Computed values

[r2SCAN] K2RhCl2F4 (I4/mmm): energy above hull (E_hull) = 28 meV atom⁻¹, E_coh = 3.56 eV atom⁻¹, volumetric mass density = 3.13 g cm⁻³